DFT results

TiN(111) with NH adsorbed at full coverage in the would-be N positions of the next layer, reaction N-H* + Ru(EtCp)2 → N-Ru(EtCp)* + EtCpH (Ru(EtCp)2 = bis(ethylcyclopentadienyl)ruthenium), A = 0.93 nm² per cell by RPBE//r2SCAN+rVV10 (remark: not checked against measurements) → ΔE, separated reactants → separated products 1.51 eV